Computed values

chalcopyrite ZnSiAs2 (I-42d), at 2 GPa by GGA-PBEsol → lowest optical phonon at the zone centre (negative if imaginary) 69.01 cm⁻¹
ZnPd5As (#123) by MACE-MPA-0 (machine-learned potential) → elastic constant C44 62.27 GPa, Poisson's ratio (Hill average) 0.328, longitudinal speed of sound in a polycrystal 4.555 km/s, transverse speed of sound in a polycrystal 2.304 km/s, elastic Debye temperature 306.6 K
Mn2PtSn (#216) by GGA-PBEsol (remark: not the ground state) → lowest optical phonon at the zone centre (negative if imaginary) 146.8 cm⁻¹
Fr2K3Cl5 (#12) by HSE → volume 38.2 Å³ per atom
Na2CdSnSe3S (#1) by GGA-PBEsol → static permittivity 8.7
CaMgO2 (P4/nmm) by GGA-PBEsol → energy of formation -2.70 eV per atom
Ag2TlBiCl6 (#146), +3% (0001) biaxial strain by vdW-DF3-opt1 → volume 27.2 Å³ per atom
YBiV2O8 (#119) by mBEEF → volume 13.9 Å³ per atom